At the r²SCAN+rVV10 level, tetragonal MnSn₄Te₅ (I4) (at a temperature of 300 K) shows an ω at 50% κph accumulation (100 nm grains) of 44 cm^-1 and an ω at 90% κph accumulation (100 nm grains) of 98 cm^-1.

At the r²SCAN+U level, LaV(PO4)2 (C2) shows an average on-site force constant of La of 158 N/m, an average on-site force constant of V of 344 N/m, an average on-site force constant of P of 995 N/m and an average on-site force constant of O of 339 N/m.